formula & space group & case & functional & remark & result \\
\hline
tantalum nitride (TaN) & #189 & interstitial hydrogen atom, under 1 bar of H2, if no compound forms & DFT (r2SCAN) & not checked against measurements & base-10 logarithm of the solid solubility of hydrogen at 100 °C in atoms per matrix atom -16.5; base-10 logarithm of the solid solubility of hydrogen at 400 °C in atoms per matrix atom -10.9; base-10 logarithm of the solid solubility of hydrogen at 800 °C in atoms per matrix atom -8.3 \\
cobalt (Co) & #225 & H at a vacancy trap site, ferromagnetic, vacancies in equilibrium, under 1 bar of H2, if no compound forms & PBEsol on rescaled RPBE geometries & not checked against measurements & base-10 logarithm of the solid solubility of hydrogen at 100 °C in atoms per matrix atom -24.4; base-10 logarithm of the solid solubility of hydrogen at 400 °C in atoms per matrix atom -14.6; base-10 logarithm of the solid solubility of hydrogen at 800 °C in atoms per matrix atom -10.0 \\
rhodium (Rh) & #225 & H at a vacancy trap site, vacancies in equilibrium, under 1 bar of H2, if no compound forms & PBEsol on rescaled r2SCAN geometries & not checked against measurements & base-10 logarithm of the solid solubility of hydrogen at 100 °C in atoms per matrix atom -25.6; base-10 logarithm of the solid solubility of hydrogen at 400 °C in atoms per matrix atom -15.3; base-10 logarithm of the solid solubility of hydrogen at 800 °C in atoms per matrix atom -10.5 \\
hafnium (Hf) & #194 & interstitial hydrogen atom, under 1 bar of H2, if no compound forms & RPBE on rescaled r2SCAN geometries & beyond the dilute limit, so only a formal value & base-10 logarithm of the solid solubility of hydrogen at 100 °C in atoms per matrix atom -0.9; base-10 logarithm of the solid solubility of hydrogen at 400 °C in atoms per matrix atom -1.9 \\